DFT results

Within DFT (LDA), the V(N)^0 defect (site 1 of 2) in C1 Ga4 N3 Zr8 [P-3m1, no. 164] (48 atoms/cell) is found to have a density of states N(E) averaged over approximately E_F ± 0.4 eV of 0.426 states/eV per atom.

The Cr(Co)^0 defect (site 4 of 4) in Co8 Cr1 Hf3 [R3m, no. 160] (36 atoms/cell) was studied in r²SCAN+rVV10, where its density of states N(E) averaged over approximately E_F ± 0.4 eV equals 0.877 states/eV per atom, its spin polarization P close to the Fermi level equals -33.51 %, its cell spin magnetic moment equals 40.98 μB and its largest local magnetic moment (spin contribution) equals 3.354 μB.